Calculated properties

rVV10 run on orthorhombic CCl₂F₂ (Fdd2, No. 43) (remark: without LO-TO splitting) finished: maximum zone-center phonon frequency (no LO-TO splitting) = 1029 1/cm
DFT (r2SCAN) run on Y2Co2RhSn (C2/m) (remark: doubtful: it relaxed to a cell whose proportions differ from the given one's by over 8%) finished: minimum optical phonon frequency ω_min at the Γ point (imaginary modes negative) = 92.03 1/cm
DFT (LDA) run on Ca2VNi2 (C2/m) finished: density of electronic states g(E) within roughly 0.4 eV on either side of the Fermi level = 1.031 states/eV per atom, largest atomic spin magnetic moment = 1.415 μB
rSCAN run on tetragonal CaSr₂BN₃ (P4/mmm, No. 123) (remark: doubtful: it includes the strain energy of another functional's geometry) finished: heat of formation = -1.12 eV atom⁻¹